Rh thermal ALD on Rh(100) (precursor: Rh(C5H5)(C2H4)2, reactant: N2H4), doses: 10 Pa for 2 s then 100 Pa for 10 s, with 5 s purges | a mean-field microkinetic model on optB88-vdW//rev-vdW-DF2 (worse than guessing on published processes) (remark: this model missed its lab check; the precursor already loosens a ligand as it lands; the model has no sink for the precursor's carbon, so any that stays limits growth; self-limited growth, with solid C favoured) | net Rh growth per cycle (400 °C) 0.39 atoms/nm²